(0001) face of bare rhenium, ordered monolayer of the thiol C18H38S (R-SH → RS* + ½ H2, R = octadecyl), packing density 3.81 molecules/nm², 1 per supercell by rev-vdW-DF2 (remark: this kind of calculation missed its lab check; such tilts were far too large) -> tilt of the tails from the surface normal 47 degrees
uncoated GaN(10-10) substrate, ordered monolayer of the phosphonic acid C12H27O3P (R-PO(OH)2 → RPO3H* + H*, R = dodecyl, H* on a surface anion), packing density 3.04 molecules/nm², 1 per supercell by rev-vdW-DF2 (remark: this kind of calculation missed its lab check; such tilts were far too large; protons moved, so the layer isn't quite the equation's product) -> tilt of the tails from the surface normal 58 degrees
(100) face of bare copper, ordered monolayer of the alcohol C10H5F17O (R-OH → RO* + ½ H2, R = 1H,1H,2H,2H-perfluorodecyl), packing density 2.63 molecules/nm², 1 per supercell by rev-vdW-DF2 (remark: this kind of calculation missed its lab check; such tilts were far too large) -> tilt of the tails from the surface normal 52 degrees